Calculated properties

pristine Mo(110), surface Mo atom (bonded to 10 Mo, and to O of the adsorbate; 0.1 Å above the adsorbate-free surface's top heavy atom; one of 2 alike) beside intact adsorbed tricarbonyl(1,3-cyclohexadiene)ruthenium, adsorption density 0.89 nm⁻² | PBEsol ΔSCF on r2SCAN+rVV10 geometries (remark: its lab check passed, but had no case like this) | Mo 3d5/2 binding energy (referenced to the Fermi level, calibrated to one measured line) 227.84 eV | Mo 3d5/2 chemical shift referenced to the substrate's own Mo 3d5/2 line -0.05 eV